Compound & Space group & Functional & Result \\
\hline
FeRuRh2 & I4/mmm & r2SCAN & ρ × λ (worst axis) 11.6 ×10⁻¹⁶ Ω m² \\
Ag3 In2 Mg3 & Pmmn & r2SCAN & ρ × λ (worst axis) 21.3 ×10⁻¹⁶ Ω m² \\
Al1 Au3 Cu1 & C2/m & r2SCAN & ρ × λ (worst axis) 11.7 ×10⁻¹⁶ Ω m² \\
Hf2Si & P63/mmc & r2SCAN & ρ × λ (worst axis) 50.7 ×10⁻¹⁶ Ω m² \\
UFe4Al8 & I4/mmm & r2SCAN & ρ × λ (worst axis) 23.4 ×10⁻¹⁶ Ω m²; transport spin polarization -1 % \\
Cu6Zn5Si & Cmmm & r2SCAN & ρ × λ (worst axis) 12.1 ×10⁻¹⁶ Ω m² \\
Bi1 Mn2 Se4 & Cmcm & r2SCAN & ρ × λ (worst axis) 56.0 ×10⁻¹⁶ Ω m²; transport spin polarization 100 % \\
Ca3 Ru2 Zn9 & Immm & r2SCAN & ρ × λ (worst axis) 60.5 ×10⁻¹⁶ Ω m² \\
C3 Ge3 Mo2 V4 & C2/c & r2SCAN & ρ × λ (worst axis) 12.9 ×10⁻¹⁶ Ω m² \\
Ca2 Ni9 Zr1 & R$\bar{3}$m & r2SCAN & ρ × λ (worst axis) 17.6 ×10⁻¹⁶ Ω m²; transport spin polarization 16 % \\
Bi2 Hg1 Sn2 & P4/mbm & r²SCAN+rVV10 & ρ × λ (worst axis) 19.7 ×10⁻¹⁶ Ω m² \\
Ga1 La2 Pd9 & Cmmm & r2SCAN & ρ × λ (worst axis) 27.4 ×10⁻¹⁶ Ω m² \\
La2 Pd3 Sb1 & P6$_3$/mmc & r2SCAN & ρ × λ (worst axis) 506 ×10⁻¹⁶ Ω m² \\
Ce1 Co1 Ga5 & P4/mmm & r2SCAN & ρ × λ (worst axis) 33.6 ×10⁻¹⁶ Ω m² \\
V2Ir5Pt & Amm2 & r2SCAN & ρ × λ (worst axis) 14.6 ×10⁻¹⁶ Ω m² \\
MgPd3Ga2 & P4/mmm & r2SCAN & ρ × λ (worst axis) 13.6 ×10⁻¹⁶ Ω m² \\
Au1 Bi4 Ni1 & C2/c & r²SCAN+rVV10 & ρ × λ (worst axis) 21.6 ×10⁻¹⁶ Ω m² \\
C3 Nb4 P3 Ta2 & C2/c & r2SCAN & ρ × λ (worst axis) 14.2 ×10⁻¹⁶ Ω m² \\
D023 Cu$_3$Zn & - & r2SCAN & ρ × λ (worst axis) 10.7 ×10⁻¹⁶ Ω m² \\
Al2 Ba1 Ge2 & I4/mmm & r2SCAN & ρ × λ (worst axis) 116 ×10⁻¹⁶ Ω m² \\
Ti3NiO & Cmcm & r2SCAN & ρ × λ (worst axis) 16.9 ×10⁻¹⁶ Ω m² \\
Al2 Mg3 & Cmmm & r2SCAN & ρ × λ (worst axis) 9.04 ×10⁻¹⁶ Ω m² \\
Mg1 Ni2 Sn2 & Pmmn & r2SCAN & ρ × λ (worst axis) 26.4 ×10⁻¹⁶ Ω m² \\
Ni1 Te1 Y2 & Cmcm & r2SCAN & ρ × λ (worst axis) 132 ×10⁻¹⁶ Ω m² \\